BaSi2Zn2 (I4/mmm), on the lattice of BaMg2Si2 / optB88-vdW / density of states within about 0.2 eV of the Fermi level: 0.223 states/eV per atom
ordered CdS0.5Te0.5 (P-4m2), -0.75% biaxial strain in the (001) plane / DFT-PBEsol / strain normal to the (001) plane: 1.074 %